Simulation summary

CoNiO4, sheet by DFT-HSE06 → largest single-site spin moment (m_max) 1.014 μ_B